* BiSbSe2Te (space group P21/m), at 3 GPa: HSE06+D3(BJ) theoretical band-gap energy 0.5 eV [experiment: BiSbSe2Te (phase not stated) at ambient pressure: band gap 0.3 eV (single crystal, approximate, bulk gap of topological insulator)]
* Mg$_2$Zn$_3$Se$_4$Te (space group R3m): HSE06 hybrid DFT lattice constant a 4.156 Å, lattice parameter c 51.50 Å, theoretical density 4.450 g/cm³, ⟨d$_{NN}$⟩ 2.515 Å, shortest Se–neighbor distance in the first coordination shell 2.466 Å, maximum first-shell bond length around selenium 2.576 Å
* tetragonal SnTiO$_3$: PET-OMAD-S (machine-learned potential) arithmetic mean of the Voigt and Reuss shear moduli 44.21 GPa, E$_{Hill}$ 112.5 GPa, c$_{11}$ 201.1 GPa, c$_{12}$ 85.56 GPa, c$_{13}$ 61.28 GPa, c$_{33}$ 66.81 GPa
* TiTa$_2$W$_3$N$_6$ (space group P3m1): PET-OMat-S (machine-learned potential) average volume per atom 10 Å^3/atom
* NiMn (space group R-3m): PBEsol+DMFT largest long-lived d-shell local moment in the paramagnetic state 3.220 Bohr magnetons, maximum instantaneous local moment of a d shell 3.464 Bohr magnetons
* Cd$_5$SSe$_4$ (space group R3m): HSE06 hybrid DFT conduction-band effective mass 0.12 m_0
* Cu2CdGeS2Se2 (space group Fmm2): HSE12+SOC theoretical minimum direct band gap 1.523 eV
* zinc orthostannate (space group I4$_1$/amd), at 9 GPa: DFT (PBEsol) lowest optical-branch frequency at the BZ center (negative for an imaginary mode) -82.03 cm-1